{"compound": "AlB2-type ScB2", "system": "W-on-Sc substitution (W_{Sc}), 1 in every 8 substituted", "method": "DFT-r2SCAN", "substitutional energy [eV]": 0.42}
{"compound": "Zr4MnRh3", "space_group": "P4/mmm", "method": "DFT-HSE06", "average DOS within approximately ±0.2 eV of the Fermi level [states/eV per atom]": 0.455}
{"compound": "AlYO3", "space_group": "Pnma, #62", "system": "H-on-O substitution (H_{O}) (5-fold site), doped with 8.33% hydrogen", "method": "GW (G₀W₀@r2SCAN)", "calculated width of the largest electronic gap close to EF [eV]": 4.400, "calculated gap between the highest occupied and lowest unoccupied levels [eV]": 1.865}
{"compound": "ordered Hg0.5Zn0.5Te", "space_group": "I-42d, #122", "method": "PET-OMat-S (machine-learned potential)", "formation energy per atom [eV/atom]": -0.31}
{"compound": "Cs2TeCl4I2", "space_group": "I4/mmm, #139", "method": "DFT-PBEsol", "volume [Å3/atom]": 35.9}
{"compound": "Sr2Ag3GaAl4", "space_group": "P-4m2", "system": "neutral Ar interstitial, 30-atom cell, from the pure elements", "method": "DFT-HSE06", "remark": "doubtful: it includes the strain energy of another functional's geometry", "formation enthalpy [eV]": 4.23}
{"compound": "VBaF6(11-20) surface", "space_group": "R-3, #148", "system": "7.4 Å slab", "method": "TASK", "magnetic moment [Bohr magnetons per atom]": 0.12}
{"compound": "Rh8RuOs", "space_group": "P2/m, #10", "method": "DFT-HSE06", "formation energy per atom [eV/atom]": 0.02}
{"compound": "WIr3O8", "space_group": "Immm, #71", "method": "SCAN", "remark": "doubtful: it includes the strain energy of another functional's geometry", "formation energy per atom [eV/atom]": -1.22}
{"compound": "ilmenite SnZnO3", "system": "Co-on-Zn substitution (Co_{Zn}), 1 in every 8 substituted", "method": "PBEsol+DMFT", "highest long-lived on-site d-electron moment in the paramagnetic (PM) phase [μ_B]": 2.884, "maximum short-time (τ = 0) d-shell moment [μ_B]": 2.906}
{"compound": "Nb5Ta2(10-11) surface", "space_group": "R-3m, #166", "system": "7.9 Å slab", "method": "HSE12s", "average DOS within approximately ±0.2 eV of the Fermi level [states/eV per atom]": 0.985}
{"compound": "PdRb2I2Br4", "space_group": "I4/mmm, #139", "system": "neutral Br vacancy (V_{Br}), cell size N_atoms = 36", "method": "DFT-r2SCAN", "calculated width of the largest electronic gap close to EF [eV]": 0.518, "calculated gap between the highest occupied and lowest unoccupied levels [eV]": 0.518}
{"compound": "Bi2Sr4O(100) surface", "space_group": "I4mm, #107", "system": "9.9 Å slab", "method": "DFT-r2SCAN", "ionization energy [eV]": 2.73}
{"compound": "Y2Ni3TiGe4", "space_group": "P-4m2", "system": "Mn substituting for Ni (8-fold site), 1 in 12", "method": "DFT-r2SCAN", "remark": "doubtful", "substitutional energy [eV]": 1.05}
{"compound": "La2Pt4Zn3Al", "space_group": "P-4m2", "system": "neutral Zn vacancy (5-fold site), 30-atom cell", "method": "DFT-PBEsol", "average DOS within approximately ±0.4 eV of the Fermi level [states/eV per atom]": 0.530}
{"compound": "C15 Co2Ti", "system": "Al-on-Co substitution (Al_{Co}), 1 in every 16 substituted", "method": "OFR2", "remark": "doubtful: it includes the strain energy of another functional's geometry", "substitutional energy [eV]": -0.53}
{"compound": "Fe3CoNi12", "space_group": "Amm2", "method": "DFT-HSE06", "maximum local spin moment [μ_B]": 3.493}
{"compound": "ordered In0.8Ga0.2P0.4As0.6", "space_group": "P1, #1", "system": "neutral Ga-on-P antisite (Ga_{P}) (next to 2 Ga and 2 In), 30 atoms per supercell, pure elements as reference", "method": "r2SCAN+D4", "remark": "doubtful", "formation enthalpy [eV]": 2.04}
{"compound": "AgPdSr2", "space_group": "P4/mmm, #123", "system": "La-on-Sr substitution (La_{Sr}), 1 in every 16 substituted", "method": "r2SCAN+SOC", "remark": "doubtful: it includes the strain energy of another functional's geometry", "substitutional energy [eV]": -0.35}
{"compound": "CoTi6Se2", "space_group": "P-62m, #189", "method": "DFT-HSE06", "calculated bandgap energy [eV]": 0.00}
{"compound": "L12 Pd3V(111) surface", "system": "4.4 Å slab", "method": "DFT-r2SCAN", "magnetic moment [Bohr magnetons per atom]": 0.55}
{"compound": "ZrCaO3", "space_group": "R3c, #161", "experiment": "ZrCaO3 (Pnma): formation enthalpy -1765.2 kJ/mol (298 K)", "method": "MACE-MPA-0+D3(BJ) (machine-learned potential)", "formation energy per atom [eV/atom]": -3.49}
{"compound": "NiFeTe", "system": "Co-on-Fe substitution (Co_{Fe}) in a sheet, 1 in every 8 substituted", "method": "DFT-r2SCAN", "remark": "doubtful", "WF [eV]": 4.13}
{"compound": "ZrAuGa", "space_group": "Pnma", "system": "(110) surface, 3.4 Å film", "method": "DFT-PBEsol", "average DOS within approximately ±0.2 eV of the Fermi level [states/eV per atom]": 0.766}
{"compound": "La2IrSn8", "space_group": "Cmmm", "system": "Ga substituting for Sn (site 2 of 3), 1 in 24", "method": "DFT-HSE06", "average DOS within approximately ±0.4 eV of the Fermi level [states/eV per atom]": 0.317}
{"compound": "AcCsS2(11-20) surface", "space_group": "R3m, #160", "system": "4.4 Å slab", "method": "mBEEF", "calculated Eg^dir [eV]": 2.920}
{"compound": "ordered WS0.5Se0.5Te", "space_group": "P3m1, #156", "system": "neutral Se vacancy (V_{Se}), 24 atoms per supercell, pure elements as reference", "method": "DFT-HSE06", "remark": "doubtful: it includes the strain energy of another functional's geometry", "formation enthalpy [eV]": 3.78}
{"compound": "Al3Ni2PdHf3(10-10) surface", "space_group": "P-62m, #189", "system": "18.0 Å slab", "method": "DFT-HSE06", "average DOS within approximately ±0.2 eV of the Fermi level [states/eV per atom]": 0.345}
{"compound": "MnFe2Si", "space_group": "Fm-3m", "method": "PBEsol+DMFT", "highest long-lived on-site d-electron moment in the paramagnetic (PM) phase [μ_B]": 2.666, "maximum short-time (τ = 0) d-shell moment [μ_B]": 3.011}
{"compound": "ordered Hf0.25Zr0.75Se2", "space_group": "R-3m, #166", "method": "HSE06+D3(BJ)", "formation energy per atom [eV/atom]": -1.53}
{"compound": "Ca2SiGeO6", "space_group": "Fm-3m", "method": "EV93", "calculated bandgap energy [eV]": 2.54}
{"compound": "CdPb2Se2Te", "space_group": "P-3m1, #164", "system": "neutral interstitial H (H_{i}), 24 atoms per supercell, pure elements as reference", "method": "DFT-HSE06", "remark": "doubtful: it includes the strain energy of another functional's geometry", "formation enthalpy [eV]": 1.65}